DFT results

Within HSE06, the (001) facet of MoCo2 [Cmcm, No. 63] (4.1 Å film) (remark: doubtful: it includes the strain energy of another functional's geometry) is found to have a surface energy of 1.0 J/m2.
Within LDA, the (010) facet of Cd2ZnSe3 [Imm2, No. 44] (18.9 Å film) (remark: doubtful: it includes the strain energy of another functional's geometry) is found to have a surface energy of 0.4 J/m2.
Within SevenNet-0 (machine-learned potential), the (100) facet of SrNbNO2 [I4cm, No. 108] (8.3 Å film) is found to have a surface energy of 0.9 J/m2.
Within PBEsol, the (100) facet of DyCu2Si2 [I4/mmm, No. 139] (3.9 Å film) is found to have a surface energy of 1.7 J/m2.
Within r2SCAN, the (100) facet of KNaMoO2F4 [P4/nmm, No. 129] (6.0 Å film) is found to have a surface energy of 0.2 J/m2.
Within HSE06, the (11-20) facet of YCuSe2 [P3m1, No. 156] (4.0 Å film) is found to have a surface energy of 0.5 J/m2.
The (001) facet of Li2O [Pnma, No. 62] (8.7 Å film) was studied in HSE06, where its surface energy equals 0.6 J/m2.
Within r²SCAN+D3(BJ)-ATM, the (100) facet of CsSbF4 [C2, No. 5] (11.3 Å film) is found to have a surface energy of 0.2 J/m2.
Within r²SCAN+SOC, the (100) facet of La2Ru2Al [Immm, No. 71] (6.0 Å film) (remark: doubtful: it includes the strain energy of another functional's geometry) is found to have a surface energy of 1.2 J/m2.
Within MEAM (force field), the (100) surface of TiPt3 [I4/mmm] (9.7 Å film) is found to have a surface energy of 2.8 J/m2.
The (010) facet of Hf5Ga [Cmmm, No. 65] (19.6 Å film) was studied in HSE06 (remark: doubtful: it includes the strain energy of another functional's geometry), where its surface energy equals 2.1 J/m2.
The (110) facet of IrRhAl2 [Fm-3m, No. 225] (8.4 Å film) was studied in BEEF-vdW (remark: doubtful: it includes the strain energy of another functional's geometry), where its surface energy equals 1.9 J/m2.
Within HSE06, the (100) facet of MgLa2Co2 [P4/mbm, No. 127] (10.9 Å film) (remark: doubtful: it includes the strain energy of another functional's geometry) is found to have a surface energy of 0.7 J/m2.
Within MS1, the (100) surface of HgZn2Te3 [I-4m2] (8.8 Å film) (remark: doubtful: it includes the strain energy of another functional's geometry) is found to have a surface energy of 0.2 J/m2.
Within r2SCAN, the (100) facet of AcOCl [P4/nmm, No. 129] (10.5 Å film) is found to have a surface energy of 0.8 J/m2.
The (100) facet of BaSrCdPBi [Cmc21, No. 36] (6.9 Å film) was studied in vdW-DF-cx (remark: doubtful: it includes the strain energy of another functional's geometry), where its surface energy equals 0.9 J/m2.